Simulation summary

formula; symmetry; case; method; remark; result
Al2PAs; R3m; (11-20) surface, 17.9 Å film; DFT-HSE06; -; IP 5.91 eV
trigonal Hf2S3Se; No. 156; -; HSE06@PBE; -; "calculated widest gap in the density of states around EF 1.347 eV; calculated energy of the lowest unoccupied state relative to the highest occupied state 1.347 eV"
rhombohedral Fe2HfMoSb2; No. 160; (11-20) slab, 4.2 Å thick; DFT-PBEsol; doubtful; γ_surf 2.02 J m⁻²
tetragonal AuPt; No. 123; (110) slab, 7.9 Å thick; DFT-PBEsol; -; WF 5.63 eV